Calculations on Ta2Mo5 (R-3m) with MS2 yield a cell volume per atom of 16.1 Å³ per atom.